Computed values

Q: What does DFT-PBEsol give for an InNi2La2(100) slab (P4/mbm) (film 11.3 angstroms in thickness)?
A: The electronic DOS in a window of about ±0.2 eV centered on the Fermi energy is 0.776 states/eV per atom.

Task: estimate the r2SCAN-L result for Sr8BaAs6 (R-3).
Answer: computed widest band gap in the vicinity of the Fermi level 0.757 eV and computed energy separation between the highest filled and lowest empty states 0.757 eV

Task: estimate the DFT-r2SCAN result for InGa2Al3Sb6 (Cm).
Answer: a-axis length 14.57 angstrom, lattice parameter b 4.400 angstrom and c 12.46 angstrom

Task: estimate the DFT-PBEsol result for the neutral Ag self-interstitial in AgFrGeF6 (P312) (pure-element reservoirs, 27-atom supercell).
Answer: defect formation energy 2.33 eV

Q: What does MACE-MPA-0 (machine-learned potential) give for Sr4Ni2AgAuAl8 (Cm)?
A: The S-wave velocity of the polycrystalline material is 2.641 km s⁻¹ and the Debye temperature ΘD from the average sound velocity is 310.5 K.

Task: estimate the optB88-vdW result for a Ga substitutional on Sn in Sn3Pd2RuMg3 (P-62m) (1 of 9 replaced) (remark: doubtful: it includes the strain energy of another functional's geometry).
Answer: energy of substitution -0.18 eV

Task: estimate the WC result for a Mo3W5(110) slab (P4/mmm) (film 8.9 angstroms in thickness).
Answer: E_vac − EF 4.48 eV

Q: What does HSE12s give for an In substitutional on Si in Hf4SiN2 (Cmcm) (1 of 4 replaced)?
A: The electronic DOS in a window of about ±0.4 eV centered on the Fermi energy is 0.324 states/eV per atom.